Computed values

Within r2SCAN-D4//ωB97X-D3(BJ), gaseous Rh(CH3CH(CH3)O)F5 (remark: spin-contaminated; a ground state's spin is unsure; a species has a lower, rearranged form) is found to have an energy of the quartet relative to the doublet of -18.3 kJ/mol.
Within rev-vdW-DF2, solid Fe(C17H23)2 (C17H23 has SMILES Cc1ccc(C)[c-]2c(C(C)C)cc(C(C)C)c12) (molecular crystal, sp. gr. P-1, Z(primitive) = 4) is found to have a ⟨Fe–C⟩ of 2.075 Å, an intermolecular d_min(C···H) of 2.66 Å, an intermolecular d_min(H···H) of 2.13 Å and an intermolecular d_min(C···C) of 3.44 Å.
Within rev-vdW-DF2//r2SCAN+rVV10, the reaction N2(g) → N2* (addition to dangling bonds; one N atom bonds to each site) at the two atoms of one dimer (bare Si and bare Si) on otherwise H-covered cubic SiC(001)-2×1 (3C polytype) (lateral cell area of 1.52 nm²) (remark: not checked against measurements) is found to have a reaction energy ΔE, separated reactants → product of 0.47 eV.
Within HSE, H interstitial near the amorphous La₂O₃/amorphous SiO₂ interface (5.3 Å from interface 2 in a-La₂O₃, bonded to 1 O for q = +1 and to 3 La for q = -1) (remark: one site in one model; the H stays a proton, with its electrons on the stack's own atoms) is found to have a total spin magnetization in charge state 0 of 1 Bohr magnetons, a nearest-neighbor distance of the H atom, to O, charge state 0 of 0.979 Å, an IAO-based partial atomic charge on H at total charge 0 of 0.29 e and a maximum Hirshfeld spin moment on a single atom (La), charge state 0 of 0.17 Bohr magnetons.
A Zn atom (neighbours O at 1.92 and 1.94 Å; H at 1.53 Å; nearest metal Zn at 2.87 Å; 1.53 Å from the defect) at an O vacancy with one H 3.0 Å away (charge -1; as H on metal; the missing O was bonded to 2 In and 1 Zn; the metals nearest to the vacant site are In at 1.4 Å, In at 2.4 Å, Zn at 2.6 Å, Ga at 3.1 Å and In at 3.7 Å) in amorphous InGaZnO4 of low density (4.75 g/cm³) was studied in HSE06 on r2SCAN geometries (remark: such values missed their lab check; a learned potential made the glass; metals trap two of the electrons, and in HSE06 such forms are almost never as stable as charge +1), where its nuclear quadrupole coupling constant C_Q of ⁶⁷Zn equals 52.3 MHz and its EFG asymmetry parameter η equals 0.66.
Al(CH₃)₂ClI* → Al(CH₃)₂Cl* + I* on η2-CuAl(001) (Al/Cu-terminated, axis convention b < c < a) was studied in harmonic transition-state theory on r2SCAN+rVV10//rev-vdW-DF2 (remark: the same calculation in rev-vdW-DF2 missed its lab check on barriers), where its log₁₀ of the forward rate constant kf (s⁻¹) at 200 °C equals 7.5, its log₁₀ of the forward rate constant kf (s⁻¹) at 300 °C equals 8.4, its log₁₀ of the forward rate constant kf (s⁻¹) at 400 °C equals 9.0 and its log10 of the reverse reaction rate per site in s⁻¹ at unit coverages and 300 °C equals 4.9.
Within RPBE//rev-vdW-DF2, SiH2I adsorbed on Si-terminated IrSi(011) (axes b < a < c) precovered with 7.6 Si per nm² (1.57 nm² cell) (remark: the same calculation in rev-vdW-DF2 missed its lab check on clean surfaces; an adsorbed state may be short-lived) is found to have a change in adsorption energy relative to the clean surface (positive = weaker binding) of 0.88 eV.
A fluorine–indium defect pair (F_O–In_Hf) in monoclinic hafnia (ground-state configuration in each charge state) was studied in HSE (remark: not checked against measurements), where its ΔE_form at ε_vol = -1.5% (hydrostatic), q = -2, EF at VBM equals 163 meV, its ΔE_form at ε_vol = +1.5% (hydrostatic), q = -2, EF at VBM equals -133 meV, its formation energy at -2% (001) biaxial strain relative to the unstrained crystal, charge state -2, Fermi level at the valence band maximum equals 101 meV, its formation energy at +2% (001) biaxial strain relative to the unstrained crystal, charge state -2, Fermi level at the valence band maximum equals -137 meV, its formation energy relative to the unstrained crystal at -1% strain under [100] uniaxial stress, charge -2, Fermi energy at the valence band edge equals 37 meV and its formation energy relative to the unstrained crystal at +1% strain under [100] uniaxial stress, charge -2, Fermi energy at the valence band edge equals -50 meV.
scandium trialuminide (space group Pm-3m, no. 221) (L12, (110)[001] shear, remaining stress components relaxed to zero) was studied in RPBE (remark: past the first instability in r2SCAN), where its shear stress based on instantaneous area at a shear strain γ of 24.5% equals 12.5 GPa, its shear stress based on instantaneous area at a shear strain γ of 28% equals 13.4 GPa, its shear stress based on instantaneous area at a shear strain γ of 31.5% equals 14.2 GPa, its shear stress based on instantaneous area at a shear strain γ of 35% equals 14.7 GPa and its shear stress based on instantaneous area at a shear strain γ of 38.5% equals 14.5 GPa.
Within rev-vdW-DF2, the reaction Ru(acac)2(CO)2* → Ru(acac)(CO)2* + acac* on Al-terminated RuAl(100) precovered with 14.9 Al per nm² (1.61 nm² cell, acac: acetylacetonate) (remark: this method missed its lab check on clean surfaces' barriers; the program warned about an electronic state; an adsorbed state may be short-lived; the layer is metastable; DFT didn't follow the whole path) is found to have an Ea from the adsorbed reactant of 0.39 eV.
the aqueous oxidation of the Si-Si bond of SiHF2-SiH3 (a cluster model of silicon) by H2O2 with HCl (3 further explicit waters, etchant at 1 mol/L, its parts already together, multistep oxidation) was studied in r2SCAN-D4/SMD//B3LYP-D4 (remark: this method missed its lab check; in ωB97M-V/SMD it lies below a neighboring minimum, so is no barrier from that side), where its ΔG‡(TS1) vs. separated reactants (Si–O formation + H transfer, 25 °C) equals 31.6 kJ/mol.
A surface Ti atom (bonded to 5 O and H; 0.8 Å below the adsorbate-free surface's top heavy atom) beside intact adsorbed SiH3(NiPr2) on clean (101) face of TiO₂ in the anatase structure (adsorbed at a surface density of 0.86 × 10¹⁴ per cm²) was studied in HSE06 ΔSCF on r2SCAN+rVV10 geometries (remark: its lab check passed, but had no case like this; less sure, as electrons probably drifted into a level that the hole pulls down; less sure for a transition metal in a compound), where its XPS chemical shift of Ti 2p3/2 from the substrate component equals -0.22 eV.
the abstraction reaction NbI₅ + SiH₃ → NbI₄ + SiH₃I in the gas phase was studied in ωB97X-D3(BJ), where its entropy of reaction at 298 K and 1 bar equals 4.6 J/(mol K).
In migration by the vacancy mechanism in WC (space group P-6m2) (on W's site, paired with a vacancy of W) was studied in optB86b-vdW on r2SCAN geometries (remark: the same calculation in r2SCAN missed its lab check), where its activation energy of diffusion at a fixed vacancy concentration equals 3.27 eV.
Within r2SCAN+rVV10, a 2-atom Mn cluster on monolayer 1T-SnS2 (lowest form found, including any reaction with the surface) (remark: this method missed its lab check; an atom lies within the surface; it reacts with the surface, and a lower structure may well be missing) is found to have a cluster binding energy per atom vs. separated adatoms on the surface (positive = bound) of 0.08 eV and an Eb = (E_slab + n E_atom − E_cluster/slab)/n of 3.37 eV.
[WO₃(C₆H₄NO₂)(OH)]2- in aqueous media (distorted octahedral, singlet, ligand bound by 1 carboxyl O and 1 ring N; ligand, in any protonation state: picolinate) was studied in B3LYP-D4/C-PCM with no outer waters, where its bond distance between the tungsten centre and the carboxyl O donor atom equals 2.245 Å, its d(W–N_ring) equals 2.404 Å, its shortest W–oxo bond length equals 1.775 Å, its longest W–O(oxo) distance equals 1.795 Å and its W–O(hydroxo) bond length equals 2.069 Å.